| Formula | System | Functional | Remark | d(O_ads–Ti_surf), shortest [Å] | Precursor Ru height relative to the top of the undisturbed layer (highest heavy atom) [Å] | Adsorbate net charge from Bader analysis [e] |
|---|---|---|---|---|---|---|
| clean TiN(100) surface | RuO4 adsorbed on a full inhibitor layer of pivalic acid (bound by tBuCOOH → C5H9O2* + ½ H2; 3.9 per nm²), less one molecule per cell,, 1.78 nm² supercell | r2SCAN+rVV10 | its electronic state is in doubt | 1.78 | -1.5 | -1.67 |